{"formula": "initially bare cubic TaN(100), then modified (added F: 1.3 per nm²)", "case": "recoil ejection of F from the surface, primary knock-on atom F in the topmost position, 1 F–Ta bond to the slab, directed along the normal toward vacuum, 0.77 nm² cell, 0 K", "xc": "r2SCAN molecular dynamics", "remark": "not checked against measurements; the fragment may still share charge with the slab where its flight was stopped; from the kinematics of one elastic head-on hit from behind, so not a sputtering threshold", "minimum He ion energy to give the threshold recoil [eV]": 10.6, "minimum Ne ion energy to give the threshold recoil [eV]": 6.12, "minimum Ar ion energy to give the threshold recoil [eV]": 7.00, "minimum Kr ion energy to give the threshold recoil [eV]": 10.1, "minimum Xe ion energy to give the threshold recoil [eV]": 13.8, "minimum electron energy to give the threshold recoil [keV]": 50.4}
{"formula": "m-HfO2(-111) surface, modified from bare by replacing O with 2 F (3.1 nm⁻²)", "case": "recoil ejection of Hf from the surface, Hf pushed directly away from the surface along its normal, 4 Hf-O and 3 Hf-F bonds holding it, 1.78 Å beneath the uppermost atom, 1.31 nm² cell at 0 K", "xc": "r2SCAN molecular dynamics", "remark": "not checked against measurements; may be off, as the trajectory didn't conserve energy well; it passes close to another atom; from the kinematics of one elastic head-on hit from behind, so not a sputtering threshold", "minimum He ion energy to give the threshold recoil [eV]": 269, "minimum Ne ion energy to give the threshold recoil [eV]": 63.2, "minimum Ar ion energy to give the threshold recoil [eV]": 38.6, "minimum Kr ion energy to give the threshold recoil [eV]": 26.5, "minimum Xe ion energy to give the threshold recoil [eV]": 23.6, "minimum electron energy to give the threshold recoil [keV]": 965}